DFT results

Crystal	Space group	Method	Shear modulus [GPa]	Young modulus [GPa]
YAg4Cd8	#139	r2SCAN+rVV10	25	67
Cu2HgGeTe3S	#8	r2SCAN+rVV10	23	61
Mg2CdZn2S5	Cmc21	r2SCAN	24	65
Ba3Sb2O8	#166	r2SCAN	30	79
NiGeO3	#15	r2SCAN+U+rVV10	71	185
AgHC2O2	#14	r2SCAN+rVV10	16	44
TiNb2Mo	#225	r2SCAN	40	111
GdBr2Cl	C2/m	r2SCAN+rVV10	5	14